DFT-r2SCAN run on MnB3 [P-6m2] finished: cell volume per atom = 7.3 Å^3/atom